OFR2 gives a neutral vacant Sb site in Sn4Sb2TeSe (Fmm2, #42) (32-atom supercell, referenced to the pure elements) (remark: doubtful: it includes the strain energy of another functional's geometry) a formation energy of 0.8 eV.
r²SCAN gives a neutral vacant Ni site (next to 2 In, 6 Ni, 2 Sb and 1 Sn) in SnIn2Ni6Sb (Pmm2, #25) (30-atom supercell, referenced to the pure elements) a formation energy of -0.5 eV.
r²SCAN predicts that a neutral Si vacancy in Hf4SiC2 (P21/m) (28-atom cell, from the pure elements) has a formation energy of 2.8 eV.
mBEEF gives a neutral Pt vacancy (9-fold site) in Pt2GeSi2 (P-1) (30-atom cell, from the pure elements) (remark: doubtful: it includes the strain energy of another functional's geometry) a formation energy of 3.2 eV.
GGA-PBEsol gives a neutral vacant Rh site (12-fold site) in Rh6SrSiAs3 (P-6m2, #187) (33-atom supercell, referenced to the pure elements) a formation energy of 1.5 eV.
MACE-MPA-0 (machine-learned potential) predicts that a neutral C interstitial in HfZr4Ag (P4/mmm) (24-atom cell, from the pure elements) has a formation energy of -1.7 eV.
GGA-PBEsol gives a neutral vacant Ni site in Ni3Mg2As (R-3m, #166) (24-atom supercell, referenced to the pure elements) a formation energy of 1.2 eV.
r²SCAN gives a neutral In vacancy in CsK2InCl6 (R3) (40-atom cell, from the pure elements) a formation energy of 7.7 eV.
DFT-LDA predicts that a neutral Si-on-Sn antisite in GeSi4C4Sn (I-4, #82) (40-atom supercell, referenced to the pure elements) (remark: doubtful: it includes the strain energy of another functional's geometry) has a formation energy of -1.1 eV.
GGA-PBEsol gives a neutral Mg-on-Ag antisite in Mg5AgIn4 (P4/mmm) (40-atom cell, from the pure elements) a formation energy of 0.7 eV.
r²SCAN+D3(BJ) predicts that a neutral vacant Pt site (5-fold site) in Pt3RuLa2As4 (P-4m2, #115) (30-atom supercell, referenced to the pure elements) has a formation energy of 1.5 eV.
vdW-DF-cx predicts that a neutral Mo vacancy in ZrMoAl6 (P4/mmm) (32-atom cell, from the pure elements) (remark: doubtful: it includes the strain energy of another functional's geometry) has a formation energy of 1.4 eV.
GGA-PBEsol predicts that a neutral Pt vacancy in RuPt (R-3m) (32-atom cell, Pt-rich) has a formation energy of 1.6 eV.
PET-OMat-S (machine-learned potential) gives a neutral La-on-Ga antisite in rhombohedral perovskite lanthanum gallate (30-atom supercell, referenced to the pure elements) a formation energy of -0.7 eV.
GGA-PBEsol gives a neutral F vacancy in NiRhF6 (P312) (24-atom cell, from the pure elements) a formation energy of 3.2 eV.
r²SCAN predicts that a neutral vacant O site (4-fold site) in strontium carbonate (Imm2, #44) (30-atom supercell, referenced to the pure elements) has a formation energy of 4.8 eV.